Task: estimate the MVS result for TaRhAu (I4mm, tetragonal) ((001) biaxial strain, ε = -3.6%).
Answer: reflectance R at λ = 589 nm 42.24 %, refractive index at 589 nm 4.079, imaginary refractive index (589 nm) 1.566, refractive index at 193 nm 1.479 and imaginary refractive index (193 nm) 2.402

Q: What does BEEF-vdW give for YPd5S (P4/mmm, tetragonal)?
A: The reflectance R at λ = 589 nm is 47.33 %, the refractive index at 589 nm is 2.955, the imaginary refractive index (589 nm) is 2.608, the refractive index at 193 nm is 1.318 and the imaginary refractive index (193 nm) is 1.909.

Q: What does SCAN+rVV10 give for Sc5IrIn4 (P4/mmm, tetragonal)?
A: The reflectance R at λ = 589 nm is 51.13 %, the refractive index at 589 nm is 3.337, the imaginary refractive index (589 nm) is 2.916, the refractive index at 193 nm is 0.805 and the imaginary refractive index (193 nm) is 2.347.

Q: What does DFT (r2SCAN) give for beta-dimolybdenum nitride (uniaxial [110] strain of +0.8%)?
A: The reflectance R at λ = 589 nm is 56.96 %, the refractive index at 589 nm is 4.450, the imaginary refractive index (589 nm) is 3.413, the refractive index at 193 nm is 1.565 and the imaginary refractive index (193 nm) is 2.509.